{"formula": "(100)-oriented BaVAs2O8 surface", "sg": "No. 12", "case": "slab thickness = 4.1 Å", "xc": "HSE12s", "remark": "doubtful: this k-mesh is coarse for a metal", "conduction band minimum below the vacuum level [eV]": 5.75}
{"formula": "(010)-oriented anticotunnite lithium sulphide surface", "case": "slab thickness = 5.6 Å", "xc": "DFT-PBEsol", "conduction band minimum below the vacuum level [eV]": 2.18}
{"formula": "FrPbBi", "sg": "Imm2", "case": "(010) surface, 10.8 Å film", "xc": "hybrid DFT (HSE06)", "conduction band minimum below the vacuum level [eV]": 2.60}
{"formula": "(110)-oriented K3NbSe2Te2 surface", "sg": "No. 42", "case": "slab thickness = 20.2 Å", "xc": "hybrid DFT (HSE06)", "conduction band minimum below the vacuum level [eV]": 3.53}